DFT results

DFT (PBE) gives TiTaNbC3 (space group P3m1) a unit-cell edge length a of 3.140 Å and a unit-cell parameter c of 7.668 Å. r2SCAN meta-GGA predicts that hydrogen on the oxygen site (H_O) (next to 1 Ge and 2 Sn) in SnGeO4 (space group P2/c, No. 13) (1 of 16 replaced) has a unit-cell edge length a of 4.610 Å, a lattice parameter b of 5.574 Å, a unit-cell parameter c of 4.988 Å, a mean distance between the dopant and its 3 nearest neighbours of 2.092 Å and a per-atom volume change ΔV/V0 of 2.236 %. DFT (PBE) predicts that the niobium tantalum carbide NbTaC (space group P3m1, No. 156) has a unit-cell edge length a of 3.130 Å, a unit-cell parameter c of 4.976 Å, a density ρ of 11.25 g/cm^3, an average nearest-neighbor distance of 2.195 Å and a shortest interatomic distance d_min of 2.191 Å. PBE+D3(BJ) gives 1T-hafnium disulfide a unit-cell edge length a of 3.607 Å and a unit-cell parameter c of 5.760 Å. In the lab, it shows a = 3.63 Å (1T). DFT (PBE) predicts that InAlBAs3 (space group P3m1, No. 156) has a unit-cell edge length a of 3.941 Å and a unit-cell parameter c of 9.908 Å. DFT (PBE) gives Ga7As3PSb3 (space group P1, No. 1) a unit-cell edge length a of 7.222 Å, a lattice parameter b of 7.229 Å and a unit-cell parameter c of 7.234 Å. rVV10 predicts that Te substituting for Br (next to 1 Cr and 2 Cu) in CuCrBr4 (space group P2/m) (1 in 16) has a unit-cell edge length a of 6.017 Å, a lattice parameter b of 3.722 Å, a unit-cell parameter c of 6.777 Å, a mean distance between the dopant and its 3 nearest neighbours of 2.617 Å and a per-atom volume change ΔV/V0 of 1.734 %. DFT (PBEsol) gives boron subarsenide (space group R-3m, No. 166) a unit-cell edge length a of 6.131 Å and a unit-cell parameter c of 11.85 Å. Measurements on it find a = 6.142, c = 11.892 Å (hexagonal).